Computed values

Formula & Symmetry & System & Functional & Remark & Result \\
\hline
BiSbSe₂Te & #8 & Cl(Se) (site 1 of 4), 1 in 12 & r2SCAN+D3(BJ) & doubtful & lattice constant a 7.354 Å; lattice constant b 12.54 Å \\
Ge₂BiSbTe₅(010) slab & #8 & 6.1 Å film & LAK & - & calculated smallest direct gap 0.650 eV \\
SnGe & F-43m & (110) surface, 10.8 Å film, hydrogen-capped & PBEsol & - & ionization potential 4.40 eV \\
TaVP2 & Imm2 & (010) surface, 8.2 Å film & PBE & - & mean distance to the nearest neighbour 2.411 Å; distance between the film's outermost nuclei 6.684 Å; shortest distance between two atoms 2.365 Å \\
perovskite KZnF₃ & #221 & Fᵢ[0], 35-atom cell & r2SCAN & - & largest shift of a host atom 1.119 Å \\
MgZn₅O₆ & #156 & Cl(O) (site 1 of 6), 1 in 24 & PBEsol+D3(BJ) & doubtful: it includes the strain energy of another functional's geometry & substitution energy 3.15 eV \\
SrCH₂O₃Cl & #12 & - & PBE & doubtful: it includes the strain energy of another functional's geometry & formation energy -1.68 eV per atom \\
VNbSe₄ & #187 & Ge(Nb), 1 in 4 & PBE+D3(BJ) & - & lattice constant a 3.413 Å; lattice constant c 11.95 Å; mean distance from the doped site to its 6 nearest neighbours 2.654 Å; change in volume per atom 2.253 % \\